## beta-Si3N4 (P63/m), C on Si's site next to O on N's site, charge -2, C1 symmetry
PBEsol at r²SCAN's lattice results
mean separation of the defect's oxygen atom from 2 neighbouring silicon atoms: 1.627 angstrom
mean separation of the defect's carbon atom from 2 neighbouring nitrogen atoms: 1.444 angstrom

## Si, O–N defect pair (Oᵢ–N_Si), C1 geometry, q = -1
PBEsol at r²SCAN's lattice results
mean O–Si distance over 2 neighbors of the defect O atom in a 64-site cell with one k-point: 1.643 angstrom
mean N–Si distance over 3 neighbors of the defect N atom in a 64-site cell with one k-point: 1.813 angstrom

## 4H-CSi, O–N defect pair (Oᵢ–N_C), 4H polytype, charge state -1, point group Cs
RPBE at r²SCAN's lattice results
remark: further local modes may be missing
mean separation of the defect's oxygen atom from 2 neighbouring silicon atoms: 1.696 angstrom
mean separation of the defect's nitrogen atom from 2 neighbouring silicon atoms: 1.779 angstrom

## N₂OSi₂ (No. 36), O–N defect pair (O_N–N_O), C1 geometry, q = -2
DFT (r2SCAN) results
remark: the structure may be metastable in r2SCAN
mean separation of the defect's oxygen atom from 2 neighbouring silicon atoms: 1.790 angstrom
total spin magnetic moment: 0 μ_B